Within PET-OMat-S (machine-learned potential), the (010) surface plane of orthorhombic dinickel germanide (3.8 Å thin film) is found to have a surface energy of 1.52 J/m^2. Within DFT-PBE, the (111) surface plane of cubic PtAg3 (#221) (6.9 Å thin film) (remark: doubtful: it includes the strain energy of another functional's geometry) is found to have a surface energy of 0.87 J/m^2. The (001) surface plane of monoclinic Ga2Al2GeO8 (#12) (7.6 Å thin film) was studied in DFT-PBEsol, where its surface energy equals 1.39 J/m^2. The (110) surface of ScTaGe4 (F222) (8.8 Å film) was studied in DFT-PBEsol, where its surface energy equals 1.60 J/m^2. Within DFT-PBEsol, the (110) surface plane of cubic YPdGe (#216) (11.4 Å thin film) (remark: doubtful: it includes the strain energy of another functional's geometry) is found to have a surface energy of 1.14 J/m^2. The (110) surface plane of cubic calcium hydride fluoride (CaHF) (#216) (5.7 Å thin film) was studied in DFT-PBEsol, where its surface energy equals 0.63 J/m^2. The (100) surface plane of tetragonal scandium phosphate (ScPO4) (#82) (14.3 Å thin film) was studied in DFT-PBE, where its surface energy equals 0.84 J/m^2. The (001) surface plane of beta-beryllium oxide (6.7 Å thin film) was studied in PBE+D3 (remark: doubtful: it includes the strain energy of another functional's geometry), where its surface energy equals 2.12 J/m^2. The (10-11) surface plane of 3R-calcium disilicide (12.9 Å thin film) was studied in DFT-PBEsol, where its surface energy equals 1.04 J/m^2. Within DFT-PBE, the (11-20) surface of CoNiSbI (P3m1) (7.8 Å film) (remark: doubtful: it includes the strain energy of another functional's geometry) is found to have a surface energy of 0.53 J/m^2. The (110) surface plane of Heusler ScCu2In (6.7 Å thin film) was studied in DFT-PBE (remark: doubtful: it includes the strain energy of another functional's geometry), where its surface energy equals 1.25 J/m^2. Within RPBE, the (100) surface of SnGeO4 (Cmmm) (6.5 Å film) (remark: doubtful: it includes the strain energy of another functional's geometry) is found to have a surface energy of 0.60 J/m^2. Within PET-OMat-S (machine-learned potential), the (001) surface plane of MnP-type platinum silicide (5.9 Å thin film) is found to have a surface energy of 1.24 J/m^2. Within r²SCAN+SOC, the (0001) surface plane of hexagonal Cu3Sn (#194) (8.4 Å thin film) (remark: doubtful: it includes the strain energy of another functional's geometry) is found to have a surface energy of 1.02 J/m^2. The (001) surface of Ta2NbSi6 (C222) (6.6 Å film) was studied in PET-MAD-S 1.6 (machine-learned potential), where its surface energy equals 2.37 J/m^2. Within CHGNet 0.3.0+D3(BJ) (machine-learned potential), the (110) surface of thortveitite (Sc2Si2O7) (C2/m) (5.0 Å film) is found to have a surface energy of 0.99 J/m^2. The (100) surface plane of tetragonal ordered YSc0.5In0.5N2 (#119) (7.2 Å thin film) was studied in DFT (LDA) (remark: doubtful: it includes the strain energy of another functional's geometry), where its surface energy equals 1.23 J/m^2. When NbC (Fm-3m) is measured, the mean surface energy is 2.35 J/m². Within DFT-r2SCAN, the (10-10) surface plane of hexagonal niobium carbide (NbC) (#194) (10.8 Å thin film) is found to have a surface energy of 2.63 J/m^2. The (010) surface plane of orthorhombic FeNiB2 (#31) (10.4 Å thin film) was studied in DFT-PBEsol (remark: doubtful: it includes the strain energy of another functional's geometry), where its surface energy equals 2.85 J/m^2. Within DFT-PBE, the (11-20) surface plane of trigonal ordered Cd0.5Zn0.5Se (#156) (6.3 Å thin film) is found to have a surface energy of 0.24 J/m^2. Experimentally, Zr (α (hcp), P63/mmc) has a mean surface energy of 1.9 J/m². Within RPBE, the (10-10) surface plane of hexagonal close-packed zirconium (8.3 Å thin film) (remark: doubtful: it includes the strain energy of another functional's geometry) is found to have a surface energy of 1.70 J/m^2. Within PET-MAD-S 1.6 (machine-learned potential), the (100) surface plane of tetragonal TiMoN (#119) (8.5 Å thin film) is found to have a surface energy of 2.25 J/m^2. Within MACE-MPA-0 (machine-learned potential), the (11-20) surface plane of rhombohedral ordered PbS0.4Se0.4Te0.2 (#166) (6.5 Å thin film) is found to have a surface energy of 0.40 J/m^2. The (010) surface plane of orthorhombic ordered WGe0.5Si1.5 (#38) (6.9 Å thin film) was studied in DFT-PBE (remark: doubtful: it includes the strain energy of another functional's geometry), where its surface energy equals 2.08 J/m^2.